First-principles data

[r²SCAN] BaSr2CaCu (P4/mmm, #123): E_f = 0.02 eV atom⁻¹
[r²SCAN] Sc3MgAl (Cmcm, #63): E_f = -0.23 eV atom⁻¹
[r²SCAN] Ti5NbPt2 (P-4m2): E_f = -0.68 eV atom⁻¹
[r²SCAN] CrMn4Co10Ga5 (R-3m, #166): E_f = -0.19 eV atom⁻¹
[r2SCAN+U+rVV10] LiTl3Mn2Br9 (P-3m1, #164): E_f = -1.08 eV atom⁻¹
[r2SCAN+rVV10] Rb2BeCl4 (P21/m, #11): E_f = -2.13 eV atom⁻¹
[r2SCAN+rVV10] C14H15N3OS (P21, #4): E_f = -0.07 eV atom⁻¹
[r²SCAN] Sc2Pt2In (Immm, #71): E_f = -1.07 eV atom⁻¹
[r2SCAN+rVV10] Y4Bi2SbSe (P2/m, #10): E_f = -1.43 eV atom⁻¹
[r2SCAN+U] Ba2CrWO6 (I4/mmm, #139): E_f = -2.73 eV atom⁻¹
[r²SCAN] Ga2Sn2S5 (Pna21): E_f = -0.69 eV atom⁻¹
[r²SCAN] Ca2LuBiO6 (P21/c, #14): E_f = -2.68 eV atom⁻¹
[r²SCAN] MnFeP2 (Pmn21, #31): E_f = -0.46 eV atom⁻¹
[r2SCAN+U] CuMg14FeO16 (Pmmm, #47): E_f = -2.79 eV atom⁻¹
[r2SCAN+rVV10] Cs4Ce3USe8 (R-3m, #166): E_f = -1.92 eV atom⁻¹
[r²SCAN] GdPd2Cd (P63/mmc, #194): E_f = -0.73 eV atom⁻¹
[r²SCAN] NbPd12Cu3 (P4/mmm): E_f = -0.17 eV atom⁻¹
[r2SCAN+rVV10] LiTl2ScCl6 (Fm-3m): E_f = -1.95 eV atom⁻¹
[r²SCAN] Ni7Ge (P-6m2, #187): E_f = -0.07 eV atom⁻¹
[r²SCAN] Na3Y3TeS8 (R-3m, #166): E_f = -1.70 eV atom⁻¹
[r²SCAN] YRuRh2Ga4 (R-3m, #166): E_f = -0.68 eV atom⁻¹
[r²SCAN] La2Pd6AuB (C2/m, #12): E_f = -0.70 eV atom⁻¹
[r2SCAN+rVV10] ZnGa3Sb4 (I-42m, #121): E_f = -0.14 eV atom⁻¹
[r2SCAN+rVV10] C22H28CuN2O10 (P-1, #2): E_f = -0.37 eV atom⁻¹